## a-GaZnO (Ga:Zn = 1:5), O atom (bonded to 4 Zn; 3.70 Å from the defect) at an O vacancy holding two H (charge +2; as one H on metal and a hydroxyl; the missing O was bonded to 2 Ga and 1 Zn; nearest metals Ga at 1.7 Å, Zn at 2.0 Å, Ga at 2.9 Å, Zn at 3.0 Å and Ga at 3.3 Å)
LAK on r2SCAN geometries results
remark: such values missed their lab check; a learned potential made the glass; the sign means little, as η is near 1
nuclear quadrupole coupling constant C_Q of ¹⁷O: -3.44 MHz

## a-InZnO (In:Zn = 1:2), O atom (bonded to 3 In at 2.10 to 2.13 Å), defect-free, quenched sample 3
LAK on r2SCAN geometries results
remark: such values missed their lab check; a learned potential made the glass
nuclear quadrupole coupling constant C_Q of ¹⁷O: -5.35 MHz

## amorphous phase of In-Ga-Zn-O with 2:1:3 cation stoichiometry, O atom (bonded to 1 In and 3 Zn; 2.16 Å from the defect) at an O vacancy with one H 2.6 Å away (charge -1; as H on metal; the missing O was bonded to 3 In and 1 Zn; the metals nearest to the vacant site are In at 1.8 Å, Zn at 2.3 Å, In at 2.3 Å, In at 2.6 Å and Zn at 2.8 Å)
r2SCAN results
remark: such values missed their lab check; a learned potential made the glass; it may ionize in a larger cell; metals trap two of the electrons, and in HSE06 such forms are almost never as stable as charge +1
nuclear quadrupole coupling constant C_Q of ¹⁷O: 1.75 MHz
electric field gradient asymmetry parameter: 0.36

## amorphous phase of In-Ga-Zn-O with 1:1:4 cation stoichiometry, O atom (bonded to 1 In, 1 Ga and 1 Zn; 3.27 Å from the defect) at an O vacancy (charge +2; the missing O was bonded to 1 In and 3 Zn; nearest metals Zn at 1.8 Å, Zn at 2.0 Å, Zn at 2.2 Å, In at 2.4 Å and Ga at 3.5 Å)
HSE06 on r2SCAN geometries results
remark: such values missed their lab check; a learned potential made the glass
nuclear quadrupole coupling constant C_Q of ¹⁷O: 3.91 MHz

## amorphous phase of In-Ga-Zn-O with 1:2:1 cation stoichiometry, O atom (bonded to 3 Ga; 2.97 Å from the defect) at interstitial H (charge +1; as a hydroxyl; nearest metals Zn at 2.2 Å, Zn at 2.6 Å, Ga at 2.7 Å, Ga at 2.8 Å and In at 2.9 Å)
LAK on r2SCAN geometries results
remark: such values missed their lab check; a learned potential made the glass; the sign means little, as η is near 1
nuclear quadrupole coupling constant C_Q of ¹⁷O: 5.30 MHz

## amorphous In-Ga oxide (In:Ga = 2:1), O atom (bonded to 2 In and 2 Ga; 3.61 Å from the defect) at an O vacancy (charge 0; the missing O was bonded to 2 In and 2 Ga; nearest metals In at 1.8 Å, Ga at 1.8 Å, In at 2.1 Å, Ga at 2.3 Å and Ga at 3.7 Å)
LAK on r2SCAN geometries results
remark: such values missed their lab check; a learned potential made the glass; the sign means little, as η is near 1
nuclear quadrupole coupling constant C_Q of ¹⁷O: 3.66 MHz

## a-InZnO (In:Zn = 5:1), O atom (bonded to 3 In; 2.52 Å from the defect) at interstitial H (charge -1; as H on metal; nearest metals In at 1.7 Å, In at 1.8 Å, In at 2.7 Å, Zn at 3.4 Å and Zn at 3.6 Å)
LAK on r2SCAN geometries results
remark: such values missed their lab check; a learned potential made the glass; usually not the lowest form at this charge
nuclear quadrupole coupling constant C_Q of ¹⁷O: 4.13 MHz

## a-GaZnO (Ga:Zn = 1:1), O atom (bonded to 1 Ga and 2 Zn; 3.66 Å from the defect) at an O vacancy (charge 0; the missing O was bonded to 3 Ga; nearest metals Ga at 1.5 Å, Ga at 1.9 Å, Ga at 2.1 Å, Zn at 3.2 Å and Zn at 3.6 Å)
LAK on r2SCAN geometries results
remark: such values missed their lab check; a learned potential made the glass; includes a lasting rearrangement of the glass
nuclear quadrupole coupling constant C_Q of ¹⁷O: 4.46 MHz